First-principles data

Compound  Theory  Remark  O-Si bond length within the adsorbate [Å]  Longest Si-H bond length within the adsorbate [Å]
SiH2OCH3 adspecies on the Si termination of NbSi2(10-12)  rev-vdW-DF2  the surface itself rearranges  1.86  1.63